{"formula": "ScBiSb2S6", "case": "freestanding sheet", "xc": "PBEsol", "remark": "doubtful", "conduction band minimum below the vacuum level [eV]": 5.22}
{"formula": "Sb2Se2Te", "case": "freestanding sheet", "xc": "SCAN", "remark": "doubtful", "conduction band minimum below the vacuum level [eV]": 4.36}
{"formula": "tungsten molybdenum selenide (WMoSe4)", "case": "freestanding sheet", "xc": "PBEsol", "conduction band minimum below the vacuum level [eV]": 3.77}
{"formula": "cadmium manganese chloride (CdMnCl4)", "case": "freestanding sheet, biaxial in-plane strain ε = +3.6%", "xc": "HSE06", "conduction band minimum below the vacuum level [eV]": 3.40}
{"formula": "Hf2SSe3", "case": "freestanding sheet", "xc": "PBE", "conduction band minimum below the vacuum level [eV]": 5.03}
{"formula": "WSeTe", "case": "freestanding sheet", "xc": "HSE06", "remark": "doubtful", "conduction band minimum below the vacuum level [eV]": 3.14}
{"formula": "indium(II) selenide", "case": "freestanding sheet, biaxial in-plane strain ε = -1.5%", "xc": "LDA", "conduction band minimum below the vacuum level [eV]": 4.67}
{"formula": "WMoS4", "case": "sheet, -0.75% uniaxial strain in its plane, at right angles to a shortest lattice vector", "xc": "r2SCAN", "conduction band minimum below the vacuum level [eV]": 4.21}
{"formula": "Bi2SeTe2", "case": "freestanding sheet", "xc": "MS2", "conduction band minimum below the vacuum level [eV]": 4.53}
{"formula": "BiSbSeTe2", "case": "freestanding sheet", "xc": "PBE", "conduction band minimum below the vacuum level [eV]": 4.49}
{"formula": "indium gallium sulfide (In3GaS4)", "case": "freestanding sheet, biaxial in-plane strain ε = -1%", "xc": "PBEsol", "remark": "doubtful", "conduction band minimum below the vacuum level [eV]": 4.42}
{"formula": "BiSbSe3", "case": "freestanding sheet, +2% uniaxial strain along the shortest lattice vector", "xc": "HSE06@PBE", "remark": "doubtful", "conduction band minimum below the vacuum level [eV]": 4.99}
{"formula": "indium(II) sulfide", "case": "freestanding sheet, biaxial in-plane strain ε = -1.5%", "xc": "MS2", "conduction band minimum below the vacuum level [eV]": 4.10}
{"formula": "MgPb2O3", "case": "sheet, on the lattice of MgSn2O3", "xc": "LDA", "conduction band minimum below the vacuum level [eV]": 2.38}
{"formula": "zirconium disulphide", "case": "freestanding sheet, biaxial in-plane strain ε = +2%", "xc": "PBE", "conduction band minimum below the vacuum level [eV]": 5.18}
{"formula": "GeSe", "case": "sheet, +1.2% uniaxial strain along a shortest lattice vector", "xc": "HSEsol", "conduction band minimum below the vacuum level [eV]": 3.40}
{"formula": "ScTeCl", "case": "freestanding sheet, -2% uniaxial strain along the shortest lattice vector", "xc": "LDA", "conduction band minimum below the vacuum level [eV]": 5.09}
{"formula": "tungsten chromium oxide (WCrO6)", "case": "freestanding sheet, biaxial in-plane strain ε = +3%", "xc": "PBE", "remark": "doubtful", "conduction band minimum below the vacuum level [eV]": 8.24}
{"formula": "PbO", "case": "sheet, +1.5% uniaxial strain in its plane, at right angles to a shortest lattice vector", "xc": "PBE", "conduction band minimum below the vacuum level [eV]": 2.01}
{"formula": "tin bismuth indium telluride (SnBiInTe4)", "case": "freestanding sheet", "xc": "HSE06@PBE", "remark": "doubtful", "conduction band minimum below the vacuum level [eV]": 4.43}
{"formula": "WS2", "case": "sheet", "xc": "rev-vdW-DF2", "conduction band minimum below the vacuum level [eV]": 4.01}
{"formula": "dibismuth tritelluride", "case": "freestanding sheet", "xc": "HSE06+D4", "conduction band minimum below the vacuum level [eV]": 4.40}
{"formula": "In3GaTe2Se2", "case": "sheet, +2% uniaxial strain in its plane, at right angles to a shortest lattice vector, other dimensions held", "xc": "PBE+D3", "conduction band minimum below the vacuum level [eV]": 4.34}
{"formula": "Bi4S3Te3", "case": "freestanding sheet, ΔL/L_0 = +3% along the in-plane direction orthogonal to a shortest lattice vector, other dimensions clamped", "xc": "PBEsol", "remark": "doubtful", "conduction band minimum below the vacuum level [eV]": 4.57}
{"formula": "cadmium tin bromide (Cd2SnBr6)", "case": "freestanding sheet", "xc": "PBE+D3(BJ)", "conduction band minimum below the vacuum level [eV]": 4.00}
{"formula": "Mg2SnBr6", "case": "sheet, +1.5% biaxial strain in its plane", "xc": "LDA", "conduction band minimum below the vacuum level [eV]": 3.94}
{"formula": "V2MoO8", "case": "sheet, +1% uniaxial strain along a shortest lattice vector, other dimensions held", "xc": "PBEsol", "remark": "doubtful", "conduction band minimum below the vacuum level [eV]": 7.16}
{"formula": "W2Se3Te", "case": "freestanding sheet, biaxial in-plane strain ε = -1%", "xc": "LDA+SOC", "remark": "doubtful", "conduction band minimum below the vacuum level [eV]": 4.08}
{"formula": "MoSeTe", "case": "freestanding sheet", "xc": "WC", "remark": "doubtful", "conduction band minimum below the vacuum level [eV]": 4.17}
{"formula": "AlBP2", "case": "freestanding sheet", "xc": "RPBE+D3", "conduction band minimum below the vacuum level [eV]": 3.48}
{"formula": "MoW3Se6Te2", "case": "sheet, +2% uniaxial strain in its plane, at right angles to a shortest lattice vector", "xc": "r2SCAN", "remark": "doubtful", "conduction band minimum below the vacuum level [eV]": 3.49}
{"formula": "Zr2TeS2Se", "case": "sheet, on the lattice of Sn2TeS2Se", "xc": "MS2", "conduction band minimum below the vacuum level [eV]": 5.07}